First-principles data

At the r²SCAN+rVV10 level, monoclinic (P21/c) Hf0.5Zr0.5O2 with La on 6.25% of the cation sites and Ta on 6.25% of the cation sites (stress-free, one quasi-random Hf14Zr14La2Ta2O64 cell) shows an effective coordination number of lanthanum of 6.7, an average bond length of La of 2.352 angstrom, an effective coordination number of hafnium of 6.6, an average bond length of Hf of 2.129 angstrom, an effective coordination number of zirconium of 6.7 and an average bond length of Zr of 2.143 angstrom.

According to rev-vdW-DF2, the reaction CHCHC* + O* → CCHC* + OH* on Ru(0001) (remark: not checked against measurements) has a ΔE of reaction with adsorbates at infinite separation of 0.82 eV.

At the r²SCAN + T-matrix and Boltzmann transport level, F on a lattice site (F(C)) in cubic diamond (carbon) (neutral, 1 unpaired electron, 1e20 defects/cm³) (remark: this method missed its lab check; leaves out scattering by the defect's spin or reorientation) shows a κ_L reduction at 300 K of 72 % and an excess thermal resistivity at 300 K of 1.1 m K/kW.

According to RPBE ΔSCF on r²SCAN+rVV10 geometries, a surface Si atom (bonded to 4 Ni and Si, and to F and W of the adsorbate; 0.2 Å above the adsorbate-free surface's top heavy atom) beside intact adsorbed WF6 on clean NiSi(010) slab (Miller indices referred to the Pnma cell with b shortest) (coverage 0.89 per nm²) (remark: its lab check passed, but had no case like this; the thin slab distorts; the surface is metastable, as it has a lower form; partly dissociated, with a bond stretched by over 18%; at best metastable, as a reacted form is lower) has a Si 2p3/2 core-level binding energy (CLBE, Fermi-level reference, aligned to one measured peak) of 99.95 eV and a XPS chemical shift of Si 2p3/2 from the substrate component of 0.28 eV.